Computed values

Within ωB97X-D3(BJ), gaseous BMe2Ph⁻ (doublet, anion of: dimethyl(phenyl)borane) (remark: more diffuse functions might bind the anion more) is found to have a Hirshfeld charge on the B atom of 0.04 e, a Hirshfeld charge on each methyl ligand of -0.19 e, a Hirshfeld charge on the phenyl ligand of -0.67 e, a Hirshfeld spin population on the B atom of 0.27, a Hirshfeld spin population on each methyl ligand of 0.05 and a Hirshfeld spin population on the phenyl ligand of 0.62.